According to RPBE on r2SCAN+rVV10 geometries, one Au adatom on free-standing monolayer 1H-MoS2 with one Mo replaced by Re (remark: not checked against measurements) has a barrier to pass through the sheet from where it lands of 6.20 eV.
According to HSE06+rVV10 on r2SCAN+rVV10 geometries, one rhodium atom on an unsupported 1T-phase PtS2 monolayer with one sulfur vacancy on the upper side (remark: not checked against measurements) has a barrier to pass through the sheet from where it lands (from above) of 3.12 eV and a barrier to pass through the sheet from where it lands (from below) of 1.93 eV.
According to HSE06+rVV10 on r2SCAN+rVV10 geometries, Pt adatom on a free-standing GaSe monolayer containing a single top-layer Se vacancy (remark: not checked against measurements; the path crosses beside the opening; a trap on the path costs more to leave; from below, a trap on the path costs more to leave) has a barrier to pass through the sheet from where it lands (from above) of 3.06 eV and a barrier to pass through the sheet from where it lands (from below) of 0.33 eV.
According to rev-vdW-DF2 on r2SCAN+rVV10 geometries, one Cu adatom on free-standing graphene with an isolated C vacancy at a biaxial tensile strain of 2% (remark: not checked against measurements; assumes that the spin changes freely; leaving the opening costs more) has a barrier to pass through the sheet from where it lands of 1.07 eV.